First-principles data

a fit to the RPA's screening (on r²SCAN's bands) gives BeZnO2 (Pmc21) an inverse screening length μ of 1.48 Å⁻¹.
a fit to the RPA's screening (on r²SCAN's bands) gives HfLi2GeO5 (P4/nmm) an inverse screening length μ of 1.38 Å⁻¹.
a fit to the RPA's screening (on r²SCAN's bands) predicts that alacranite (As8S9) has an inverse screening length μ of 1.21 Å⁻¹.
a fit to the RPA's screening (on r²SCAN's bands) predicts that AlTe (P63/mmc) has an inverse screening length μ of 1.11 Å⁻¹.
a fit to the RPA's screening (on r²SCAN's bands) predicts that BiAgS2 (P3121) has an inverse screening length μ of 1.27 Å⁻¹.
a fit to the RPA's screening (on r²SCAN's bands) gives HfBaN2 (Pna21) an inverse screening length μ of 1.31 Å⁻¹.
a fit to the RPA's screening (on r²SCAN's bands) predicts that Zn3Al2Sn3N8 (Pc) has an inverse screening length μ of 1.37 Å⁻¹.
a fit to the RPA's screening (on r²SCAN's bands) gives RbTl3Cl2F2 (R-3m) an inverse screening length μ of 1.21 Å⁻¹.
a fit to the RPA's screening (on r²SCAN's bands) predicts that ZnBeGe2As4 (I-4) has an inverse screening length μ of 1.21 Å⁻¹.
a fit to the RPA's screening (on r²SCAN's bands) predicts that Al12Cd4BaSe9S12 (Cmm2) has an inverse screening length μ of 1.20 Å⁻¹.
a fit to the RPA's screening (on r²SCAN's bands) predicts that Ti3Zn2O8 (P63mc) has an inverse screening length μ of 1.42 Å⁻¹.
a fit to the RPA's screening (on r²SCAN's bands) gives Be3MgO4 (I-42m) an inverse screening length μ of 1.49 Å⁻¹.